## monoclinic Cu₂SiS₃, uniaxial strain ∥ [001]: +2.4%
DFT-PBEsol results
remark: without LO-TO splitting
maximum zone-center phonon frequency (no LO-TO splitting): 538 cm⁻¹

## davemaoite (calcium metasilicate) [Pm3̄m, cubic], uniaxially strained by +2% along [001], zero transverse strain
DFT-PBEsol results
lowest zone-centre optic mode frequency (negative when imaginary): 196.2 cm⁻¹
⟨ε∞⟩: 3.846
isotropically averaged refractive index n(λ → ∞): 1.961
birefringence n∥ − n⊥ relative to the optic axis: 0.009
experiment: unstrained CaSiO3 (wollastonite, P-1): refractive index = 1.632 (at 589 nm, single listed value), size of the birefringence = 0.014 (at 589 nm, gamma minus alpha)